{"formula": "Mn₃Sn(0001) surface", "sg": "P6₃/mmc", "case": "6.5 Å film", "xc": "DFT (PBE)", "remark": "doubtful", "density of states within about 0.2 eV of the Fermi energy [states/eV per atom]": 1.140}
{"formula": "TaReS₂Te₂(110) surface", "sg": "Imm2", "case": "15.3 Å film", "xc": "DFT (PBE)", "density of states within about 0.2 eV of the Fermi energy [states/eV per atom]": 0.450}
{"formula": "HfZr₂N₃(101̄0) surface", "sg": "P3̄m1", "case": "8.4 Å film", "xc": "WC", "density of states within about 0.2 eV of the Fermi energy [states/eV per atom]": 0.491}
{"formula": "Ti₂CN(101̄0) surface", "sg": "R3̄m", "case": "5.2 Å film", "xc": "DFT (r2SCAN)", "density of states within about 0.2 eV of the Fermi energy [states/eV per atom]": 0.577}
{"formula": "Ta₂Si(101) surface", "sg": "I4/mcm", "case": "9.7 Å film", "xc": "DFT (PBE)", "density of states within about 0.2 eV of the Fermi energy [states/eV per atom]": 0.833}
{"formula": "CrB-type YGe", "sg": "Cmcm", "xc": "DFT (r2SCAN)", "density of states within about 0.2 eV of the Fermi energy [states/eV per atom]": 0.457, "average vF [10⁵ m/s]": 4.967}
{"formula": "NaAlGe", "sg": "P4/nmm", "xc": "SCAN", "density of states within about 0.2 eV of the Fermi energy [states/eV per atom]": 0.129}
{"formula": "ScTaGaAl(110) surface", "sg": "Pmm2", "case": "4.7 Å film", "xc": "DFT (PBEsol)", "density of states within about 0.2 eV of the Fermi energy [states/eV per atom]": 0.999}